Computed values

BaB2C2(001) slab in I4/mcm
functional: r²SCAN
remark: may be polar
E_surf: 1.52 J/m^2

Cs4SnTe4(210) slab in I-42m
functional: r2SCAN+rVV10
E_surf: 0.09 J/m^2

V12Cu3Ga4AlN4 in R3, (11-20) surface
functional: r²SCAN
E_surf: 2.50 J/m^2

Mn3TaN4(221) slab in P-43m
functional: r²SCAN
E_surf: 1.73 J/m^2

Bi5Fe7O18(20-1) slab in C2
functional: r²SCAN
E_surf: 0.70 J/m^2

Mg3VCoNi(100) slab in F-43m
functional: r²SCAN
E_surf: 1.60 J/m^2

antimony arsenide(0001) slab in R-3m
functional: r2SCAN+rVV10
E_surf: 0.28 J/m^2

MoS4 in P1, (010) surface
functional: r2SCAN+rVV10
E_surf: 0.11 J/m^2

VTe2 in Pnnm, (110) surface
functional: r2SCAN+rVV10
E_surf: 0.83 J/m^2

CdPo in Pnnm, (120) surface
functional: PBEsol
E_surf: 0.19 J/m^2

FeNi3Ge4(101) slab in Pm
functional: r²SCAN
E_surf: 1.50 J/m^2

Cs6BaCl8(100) slab in Fm-3m
functional: r²SCAN
E_surf: 0.12 J/m^2